Computed values

r2SCAN meta-GGA run on Ac2AgCsF8 (P2/m, monoclinic) finished: shortest Ag–F distance = 2.28 Å, shortest Ac–F distance = 2.46 Å, shortest Cs–F distance = 2.91 Å